Simulation summary

formula & space group & system & theory & remark & result \\
\hline
Mn$_2$FePd$_3$Ni$_3$ & R32 & - & PBEsol & not the ground state & density of states within about 0.4 eV of the Fermi level 1.103 states/eV per atom; spin polarisation near the Fermi level 0.18 %; largest spin moment on one atom 3.374 μB; energy of mixing from FePdNi and MnPdNi in the P-6m2 structure -5.942 meV/atom \\
Y$_3$PtPd$_2$Sn$_3$ & P31m & neutral Pd on the Y site (Pd$_{\mathrm{Y}}$), supercell of 27 atoms & HSE06 & - & density of states within about 0.4 eV of the Fermi level 0.388 states/eV per atom \\
FeTeS & P2/m & - & r²SCAN & - & density of states within about 0.4 eV of the Fermi level 0.612 states/eV per atom \\
SrMg$_2$In$_6$ & Immm & - & HSE06 & - & density of states within about 0.4 eV of the Fermi level 0.294 states/eV per atom \\
Pt$_6$Zn$_8$Al & R$\bar{3}$ & neutral C interstitial (C$_{\mathrm{i}}$), supercell of 30 atoms & HISS & - & density of states within about 0.4 eV of the Fermi level 0.283 states/eV per atom \\
Y6MnAs2 & P31m & Ga substituting for As, 1 in 6 & PBEsol & - & density of states within about 0.4 eV of the Fermi level 0.923 states/eV per atom; spin polarisation near the Fermi level 2.13 %; net spin moment of the cell 1.291 μB; largest spin moment on one atom 2.206 μB \\
Ca$_2$MnNi$_3$As$_4$ & C222 & P substituting for As (P$_{\mathrm{As}}$) (site 1 of 3), sublattice concentration 1/12 & r²SCAN & - & density of states within about 0.4 eV of the Fermi level 0.394 states/eV per atom; spin polarisation near the Fermi level 13.38 %; net spin moment of the cell 11.15 μB; largest spin moment on one atom 3.712 μB \\
C15 TiCo2 & Fd-3m & - & revTPSS & - & density of states within about 0.4 eV of the Fermi level 1.384 states/eV per atom; spin polarisation near the Fermi level -31.76 %; largest spin moment on one atom 0.941 μB \\
ScCoSn4 & Fmmm & Zn substituting for Co, 1 in 4 & HSE12s & - & density of states within about 0.4 eV of the Fermi level 0.453 states/eV per atom \\
La$_2$PtPdP$_2$ & P$\bar{6}$m2 & As substituting for P (As$_{\mathrm{P}}$) (next to 3 Pd), sublattice concentration 1/8 & MGGAC & - & density of states within about 0.4 eV of the Fermi level 0.376 states/eV per atom \\
In$_7$Sn$_2$ & P$\bar{3}$1m & Pb substituting for Sn (Pb$_{\mathrm{Sn}}$), sublattice concentration 1/6 & r²SCAN & - & density of states within about 0.4 eV of the Fermi level 0.456 states/eV per atom \\
TiIr$_2$Ga & P4/mmm & Hf substituting for Ti (Hf$_{\mathrm{Ti}}$), sublattice concentration 1/8 & v2-sregTM & - & density of states within about 0.4 eV of the Fermi level 0.454 states/eV per atom \\
HfLi$_3$AuHg & P3m1 & - & HISS & - & density of states within about 0.4 eV of the Fermi level 0.431 states/eV per atom \\
ZrNi$_2$Si$_2$ & I4/mmm & Sb substituting for Si (Sb$_{\mathrm{Si}}$), sublattice concentration 1/10 & HSE06 & - & density of states within about 0.4 eV of the Fermi level 0.364 states/eV per atom \\
LaV2Si2C & P4/mmm & neutral C vacancy, 24-atom cell & HSEsol & - & density of states within about 0.4 eV of the Fermi level 0.416 states/eV per atom \\
Pd$_3$ZnIn$_2$ & P4/mmm & Ni substituting for Pd (Ni$_{\mathrm{Pd}}$) (next to 4 In, 6 Pd and 4 Zn), sublattice concentration 1/12 & SOGGA & - & density of states within about 0.4 eV of the Fermi level 0.398 states/eV per atom \\
MoSi2-type Ti$_2$Pd & I4/mmm & W substituting for Pd (W$_{\mathrm{Pd}}$), 20% W substitution & HSE06 & - & density of states within about 0.4 eV of the Fermi level 0.608 states/eV per atom \\
SnGeTe$_3$ & P$\bar{3}$1m & neutral missing Sn atom (v$_{\mathrm{Sn}}$), supercell of 30 atoms & LDA & - & density of states within about 0.4 eV of the Fermi level 0.421 states/eV per atom \\
La$_8$Sb$_5$Te & I$\bar{4}$ & Pb substituting for Sb (Pb$_{\mathrm{Sb}}$) (site 2 of 2), sublattice concentration 1/10 & AM05 & - & density of states within about 0.4 eV of the Fermi level 0.954 states/eV per atom \\
ordered Hf$_{0.5}$Ti$_{0.5}$Ge$_{0.25}$Si$_{1.75}$ & C2 & - & r2SCAN+SOC & - & density of states within about 0.4 eV of the Fermi level 0.326 states/eV per atom \\
Ti2AlC MAX phase & P63/mmc & Au substituting for Al, 1 in 8 & HSE06 & - & density of states within about 0.4 eV of the Fermi level 0.321 states/eV per atom \\
TiS & P63/mmc & Au substituting for Ti, 1 in 18 & PBEsol & - & density of states within about 0.4 eV of the Fermi level 0.602 states/eV per atom \\
V$_3$W$_5$ & Im$\bar{3}$m & Mo substituting for W (Mo$_{\mathrm{W}}$) (next to 8 W), sublattice concentration 1/20 & r²SCAN & - & density of states within about 0.4 eV of the Fermi level 0.625 states/eV per atom \\
Cu14InGa & P4/mmm & neutral Ga-on-Cu antisite (site 2 of 5), 32-atom cell & WC & - & density of states within about 0.4 eV of the Fermi level 0.287 states/eV per atom \\